Simulation summary

crystal & space group & method & result \\
\hline
Ti5Ge3 & P63/mcm & r²SCAN & shear modulus 89 GPa; Young's modulus 220 GPa \\
double perovskite Ca2CoTeO6 & - & r²SCAN+U & volume 12 Å³ per atom \\